{"formula": "monoclinic Al5GaPAs2Sb3", "sg": "Cm", "xc": "HSE06", "energy of mixing from Ga6PAs2Sb3 and Al6PAs2Sb3 in the Cm structure [meV/atom]": 8.395}